DFT results

| formula | system | method | mean N–W distance (defect N to 3 W neighbours) [Å] |
|---|---|---|---|
| 2H-tungsten disulfide | N–vacancy complex (N_S–Va_S), 2H polytype, experimental lattice, charge -1, C1 symmetry | HSE | 2.009 |